Simulation summary

Within hybrid DFT (HSE06), Li2SOH2 (Pmn21) is found to have an energy of mixing from LiOH and LiSH in the Ama2 structure of 31.48 meV/atom.